DFT results

- Ga₂MgTe₄ [I-4]: r²SCAN with spin-orbit coupling spin-orbit split-off energy Δ_SO (r2SCAN) 0.826 eV, VBM spin splitting (r2SCAN) 0.000 meV, linear spin-splitting coefficient at the valence band maximum (r2SCAN) 0.12 eV Å, Rashba character of the spin texture around the valence band maximum in r²SCAN 0.00 %, r²SCAN spin-splitting energy ΔE at the CBM 0.000 meV